Within DFT (r2SCAN), Al$_{\mathrm{Zn}}$ (site 3 of 4) in Cd$_3$SSe$_6$Zn$_4$ (space group Cm) (1-in-12 replacement) is found to have a lattice parameter a of 13.72 angstrom, a b-axis length of 4.110 angstrom, a cell length c of 12.46 angstrom, an average of the 4 shortest interatomic distances from the doping site of 2.435 angstrom and a change in average atomic volume of 1.143 %.